r2SCAN meta-GGA gives C49-TiSi2 on GaAs(110) a specific interface energy γi of 1.21 J m⁻². r2SCAN+rVV10 predicts that Fm-3m LaMg3(100) on C2/c Y2MoO6(100) (remark: this method failed a lab check: work of separation) has a work of separation W_sep of 2.26 J m⁻². r2SCAN+rVV10 gives P6/mmm YSi2(11-20) on P63/mmc Ru(0001) a work of separation W_sep of 3.59 J m⁻², a minimum atom–atom distance between film and substrate of 2.37 Å and a V_CPD of -1.31 eV. r2SCAN+rVV10 predicts that P4/nmm SrTiN2(001) on F-43m ZnSe(100), fit 2 has a work of separation W_sep of 1.25 J m⁻², a minimum atom–atom distance between film and substrate of 1.93 Å and a dipole potential step across the interface of -2.13 eV. r2SCAN+rVV10 with HSE06 band edges gives tetragonal HfO2(100) with a CuBS2(101) overlayer, coincidence cell 2 a valence band step from HfO2 to CuBS2 of 2.28 eV and a conduction band step from HfO2 to CuBS2 of -1.28 eV. r2SCAN+rVV10 predicts that the Ru(0001)/N-terminated tungsten carbide-type TaN(10−12) interface has a work of separation W_sep of 3.07 J m⁻², a min(W_sep, 2γ_metal) of 3.07 J m⁻², a wetting angle of 93.1 deg and a film–substrate separation of 1.57 Å. r2SCAN+rVV10 predicts that a film of Ag2BaGeS4(100) on RbTmS2(0001) has a work of separation W_sep of 0.221 J m⁻², a minimum atom–atom distance between film and substrate of 3.53 Å and a dipole potential step across the interface of 2.19 eV. r2SCAN+rVV10 with HSE06 band edges predicts that 1L InSe supported on Cr(100) (remark: the sheet didn't stay whole; this method failed a lab check: a barrier's change between two contacts, against spectra) has an n-SBH of 1.12 eV and a p-SBH of 1.29 eV. r2SCAN+rVV10 gives a film of TiO2(110) (P4_2/mnm) on SrAu2O4(112) a work of separation W_sep of 1.54 J m⁻², a minimum atom–atom distance between film and substrate of 1.67 Å and a dipole potential step across the interface of -0.808 eV. r2SCAN meta-GGA predicts that WRh (Pmma) has a bulk modulus B0 of 314 GPa. r2SCAN+rVV10 gives a film of Au(111) on Ca2V2O7(001) (remark: this method failed a lab check: work of separation) a work of separation W_sep of 0.650 J m⁻². r2SCAN+rVV10 with HSE06 band edges gives Fm-3m Rh(100) on Fm-3m BaO(100) (remark: this method failed a lab check: a barrier's change between two metals on one substrate) an n-SBH of 0.808 eV and a p-SBH of 2.42 eV. r2SCAN+rVV10 with HSE06 band edges gives a Ni3Sn4(20-1)/Ag2SeO4(111) stack (remark: this method failed a lab check: a barrier's change between two metals on one substrate) an n-SBH of 0.164 eV and a p-SBH of 1.87 eV. r2SCAN+rVV10 predicts that P63/mmc Ta2GaC(0001) on P63/mmc CaIn2P2(0001) (remark: this method failed a lab check: work of separation) has a work of separation W_sep of 2.71 J m⁻². r2SCAN+rVV10 gives a film of AlInP2(100) [zincblende (110)] on orthorhombic BaTiO3(010) a work of separation W_sep of 1.66 J m⁻², a minimum atom–atom distance between film and substrate of 1.83 Å and a dipole potential step across the interface of 2.29 eV. r2SCAN+rVV10 with HSE06 band edges predicts that P-4m2 AlGaAs2(112) [zincblende (110)] on I41/amd HfSiO4(101) has a valence band step from HfSiO4 to AlGaAs2 of 3.64 eV and a conduction band step from HfSiO4 to AlGaAs2 of -1.90 eV. r2SCAN+rVV10 gives the 2D heterostructure LaOI/BiBrTe an E_bind of 10.2 meV/Å^2, an interfacial distance of 3.80 Å and an interlayer dipole step of -0.0640 eV. derived from HSE06 and from an estimate of the branch point (r2SCAN) gives Ga2Sr3O6 (No. 146) a shifted CNL position E_CNL − EC of -1.372 eV. r2SCAN+rVV10 predicts that a film of NdSF(001) on La2Si2O7(001) has a work of separation W_sep of 0.792 J m⁻², a minimum atom–atom distance between film and substrate of 2.28 Å and a dipole potential step across the interface of -0.0611 eV. r2SCAN meta-GGA gives GaMgY (No. 189) an adhesion work on the Mg(0001) surface (r2SCAN meta-GGA) of 1.54 J m⁻² and a Wad/W_coh with Mg(0001) (r2SCAN) of 1.26. r2SCAN+rVV10 predicts that a film of Al(110) on BAsO4(100) (remark: this method failed a lab check: work of separation) has a work of separation W_sep of 1.57 J m⁻². r2SCAN+rVV10 with HSE06 band edges gives a Ni3Se2(10-11)/PdS(001) stack (remark: this method failed a lab check: a barrier's change between two metals on one substrate) an n-SBH of 0.0635 eV and a p-SBH of 0.818 eV. r2SCAN+rVV10 predicts that a film of TiN(100) on ZnSb(001) (remark: this method failed a lab check: work of separation) has a work of separation W_sep of 0.633 J m⁻². r2SCAN+rVV10 with HSE06 band edges gives Rb2O(100) with a SnSe(010) (Cmcm) overlayer a valence band step from Rb2O to SnSe of 0.0257 eV and a conduction band step from Rb2O to SnSe of -2.23 eV. r2SCAN+rVV10 predicts that a film of LaP(100) on SnO2(100) has a work of separation W_sep of 0.937 J m⁻², a minimum atom–atom distance between film and substrate of 2.38 Å and a dipole potential step across the interface of -1.83 eV. r2SCAN+rVV10 predicts that P213 ZrOS(110) on Fd-3m Si(100), fit 2 has a work of separation W_sep of 1.07 J m⁻², a minimum atom–atom distance between film and substrate of 1.74 Å and a dipole potential step across the interface of -0.574 eV. In experiments on In on Ge, the Schottky barrier for electrons is 0.64 eV (300 K, n-type). r2SCAN with HSE06 band edges predicts that In on Ge(001) has an n-SBH of 0.749 eV and a p-SBH of -0.0968 eV. r2SCAN+rVV10 predicts that P-6c2 BaTiSi3O9(0001) on R-3 CrBr3(0001) has a work of separation W_sep of 0.236 J m⁻², a minimum atom–atom distance between film and substrate of 3.09 Å and a dipole potential step across the interface of 0.0298 eV. r2SCAN+rVV10 with HSE06 band edges predicts that CuInS2(101) with an Y3Al5O12(110) overlayer has a valence band step from CuInS2 to Y3Al5O12 of -2.69 eV and a conduction band step from CuInS2 to Y3Al5O12 of 2.37 eV. r2SCAN+rVV10 predicts that Im-3m Nb(110) on Cmc21 Si2N2O(110) has a minimum atom–atom distance between film and substrate of 2.16 Å and a dipole potential step across the interface of 0.250 eV. HSE06 with r2SCAN's spin-orbit shift gives the 2D heterostructure SbI3/In2Se3-tet a calculated band gap Eg of In2Se3-tet of 1.50 eV and a calculated band gap Eg of SbI3 of 2.42 eV. r2SCAN+rVV10 predicts that a film of Ta2Si(101) on MgWO4(010) has a minimum atom–atom distance between film and substrate of 2.04 Å and a dipole potential step across the interface of 0.521 eV.